DFT results

When the reaction OH* + aniline → NHPh* + H2O (surface group's replacement) on MgO(111) hydroxylated to 13.1 bridging OH per nm² (0.91 nm² cell) is calculated with RPBE//r2SCAN+rVV10 (remark: not checked against measurements; a lower path may exist; includes a rearrangement after desorption; the product isn't quite the equation's), the overall barrier (largest rise from any state to a later one, desorption included) is 2.56 eV.

We ran r2SCAN with HSE06 band edges on Zr on C's site in C (Fd-3m) (remark: less sure for a partly filled d or f shell; the host's gap may be too narrow; not converged with the cell's size) and found that its transition level above valence band (0/-1) is 4.76 eV and its transition level below conduction band (0/-1) is 0.54 eV.

We ran DFT-r2SCAN on the point defect Si_i in β-Si3N4 (P63/m) (net spin 1 μB at charge +3 and 0 μB at charge +2, in a metastable form at charge +2) (remark: one charge would lose its carrier to a band; from an extrapolated curve; such values missed their lab check) and found that its relaxation energy (charge +3, from the geometry of charge +2) is 1.04 eV and its Huang Rhys factor (charge +3, from the geometry of charge +2) is 18.

When a Cl atom (bonded to Si, and to Hf of the surface; Cl-Si 2.26 Å, Cl-surface Hf 2.70 Å) of intact adsorbed SiCl4 on (-111)-oriented monoclinic HfO2 after surface hydroxylation (2.3 × 10¹⁴ terminal and 2.3 × 10¹⁴ bridging OH groups/cm²) (coverage 0.76 per nm²) is calculated with PBEsol ΔSCF on r2SCAN+rVV10 geometries (remark: its lab check passed, but had no case like this; at best metastable, as a reacted form is lower), the core-level Cl 2p3/2 binding energy (from the vacuum level of the adsorbate-free surface, calibrated to one measured line) is 204.16 eV.

When the breaking of the Si-O bond in a cluster model of SiO2, Si(OSiH3)2(OCH3)-OSiH3, on reaction with OH⁻ in the aqueous phase (3 further explicit waters, etchant at 1 mol/L, associative path) is calculated with LC-ωPBE-D3(BJ)/SMD//B3LYP-D4 (remark: this method missed its lab check), the Gibbs energy barrier at 25 °C (largest rise from the reactants or any minimum reached first) is 62.5 kJ/mol and the log10 of the Eyring rate per bond in s⁻¹ (25 °C, 1 mol/L of etchant) is 1.8.

When the reaction Ru(EtCp)2 → Ru(EtCp)* + EtCp* (Ru(EtCp)2 = bis(ethylcyclopentadienyl)ruthenium) on clean TiN (100) facet (1.16 nm² cell) is calculated with optB88-vdW//r2SCAN+rVV10 (remark: r2SCAN+rVV10 missed its lab check on barriers; a structure isn't fully relaxed; its electronic state is in doubt), the activation barrier (from the adsorbed state) is 2.03 eV.

When an uncharged 180° domain wall in a CuInP2S6-type monolayer of CuInP2S6 (at +4% biaxial strain, started between two rows of mobile ions, two walls per 4 cells) is calculated with r2SCAN+rVV10 (remark: not checked against measurements; the wall may be at a saddle, and functionals differ widely), the wall energy (negative if stripes are preferred) is -21.54 meV/Å, the wall width (from the steepest gradient between rows) is 5.5 Å and the peak polar displacement between the walls as a share of the uniform layer's is 1.03.

When the point defect Al_Cu in Al2 Cu1 (I4/mcm) is calculated with PBEsol + defect scattering theory (remark: not checked against measurements), the residual resistivity in the dilute limit (averaged over directions) is 1.25 μΩ cm per at.%.

We ran rev-vdW-DF2//r2SCAN+rVV10 on the etch reaction MgCl2(s) + 2 Hhfac(g) → Mg(hfac)2(g) + 2 HCl(g) of solid MgCl2 (R-3m) (remark: only r2SCAN+rVV10 has a lab check's verdict) and found that its overall reaction energy per atom removed is 1.05 eV.

When star-C4 adsorbed on Ni/Si-terminated NiSi(111) (star-C4: three bare carbon atoms around a fourth) is calculated with RPBE//rev-vdW-DF2 (remark: the same calculation in rev-vdW-DF2 missed its lab check; the surface itself rearranges), the formation energy (against CH4(g) and H2(g)) is 9.29 eV.

We ran RPBE//r2SCAN+rVV10 on the reaction 1/2 F2(g) → F(surface) on F-covered Cu(111) at a coverage of 6.1 F atoms/nm², starting from the clean surface (0.66 nm² cell) (remark: r2SCAN+rVV10 missed its lab check) and found that its mean reaction energy (from zero up to this coverage) is -2.44 eV and its mean reaction energy (from 4.6 per nm² up to this coverage) is -2.45 eV.

We ran DFT-r2SCAN on full-Heusler ScNi2In and found that its lattice constant a is 6.222 Å.

We ran harmonic transition-state theory on RPBE//rev-vdW-DF2 on the reaction TiI* → Ti* + I* on Si/Ti-terminated C54-TiSi2(131) (axes a < b < c) and found that its log10 of the forward rate constant in s⁻¹ (200 °C) is 4.8, its log10 of the forward rate constant in s⁻¹ (300 °C) is 6.1, its log10 of the forward rate constant in s⁻¹ (400 °C) is 7.0 and its log10 of the backward rate constant in s⁻¹ (300 °C, per site at unit coverages) is 12.3.

We ran HSE06 on r2SCAN geometries on a Ga atom (bonded to 4 O at 1.82 to 1.87 Å) in amorphous In-Ga-Zn oxide (In:Ga:Zn = 1:1:4) (defect-free, quenched sample 1) (remark: such values missed their lab check; a learned potential made the glass) and found that its quadrupole coupling C_Q of ⁷¹Ga is -9.9 MHz.

When a molecule of O2 occupying an interstice of an amorphous InGaZnO4 network quenched at 3 kelvin per picosecond (charge -2, as a peroxide ion, with O bonded to Ga at 1.98 Å, Zn at 2.28 Å, and O bonded to Ga at 1.92 Å, In at 2.24 Å) is calculated with DFT-r2SCAN (remark: a learned potential made the glass), the O-O bond length is 1.481 Å, the highest harmonic wavenumber of the defect's atoms, with the host held is 888 cm-1 and the mean Bader charge of that O is -0.71 e.

We ran r2SCAN+rVV10//rev-vdW-DF2 on *(CH3)3CNH2 → *CH3C(CH2)(CH3)NH2 + *H over Ir(111) (remark: the same calculation in rev-vdW-DF2 missed its lab check) and found that its activation barrier from the adsorbed reactant is 0.56 eV and its energy of the transition state relative to the gas-phase reactant is -1.27 eV.